| formula | space group | functional | result |
|---|---|---|---|
| Sb1 Ti1 Zn2 | I4̄m2 | DFT (PBEsol) | ρ(300 K) 24.1 μΩ-cm |
| P1 Se4 Y1 | P1̄ | r²SCAN+D3(BJ) | formation energy from the elements -1.00 eV per atom |
| Al1 Mg2 Si1 | Amm2 | HISS | density of electronic states g(E) within roughly 0.2 eV on either side of the Fermi level 0.182 states/eV per atom; avg. Fermi velocity v_F 9.786 10⁵ m/s |
| CaZnSSe | Pmm2 | DFT-LDA | electron effective mass m* 0.22 m₀ |